formula; system; theory; remark; quadrupole coupling C_Q of ⁷¹Ga [MHz]
amorphous indium-gallium oxide (1:5 In:Ga); "Ga atom (bonded to 5 O; to 4 O without the defect; 2.29 Å from the defect) at interstitial H (charge -1; as a hydroxyl; nearest metals Ga at 2.3 Å, Ga at 2.7 Å, Ga at 2.7 Å, Ga at 2.7 Å and In at 2.8 Å)"; LAK on r2SCAN geometries; "such values missed their lab check; a learned potential made the glass; metals trap two of the electrons, and in HSE06 such forms are almost never as stable as charge +1; includes a lasting rearrangement of the glass"; 9.4